DFT results

transition-state theory on optB88-vdW//r2SCAN+rVV10 (no better than guessing on published processes) predicts that the initial uptake of HfCl4 after the inhibitor acetylacetone (enol) (100 Pa; a full layer wherever it stays) on disordered RuO2 layer on Ru(0001), with 3.8 OH per nm² (a model of ruthenium's native oxide) versus amorphous SiO2 with 4.1 OH per nm² (partial pressure of the precursor: 10 Pa) (remark: r2SCAN+rVV10 missed its lab check on sticking probabilities; first steps on ideal surfaces, not a film's selectivity; one patch of a glass that a learned potential made; the slab has a lower form; this approach missed its lab check on selectivity; uptake on oxidised Ru is rough) has a log10 of the uptake rate on oxidised Ru over that on SiO2 (150 °C) of 0.0, a log10 of the uptake rate on oxidised Ru over that on SiO2 (250 °C) of 0.0 and a log10 of the uptake rate on oxidised Ru over that on SiO2 (350 °C) of 0.1.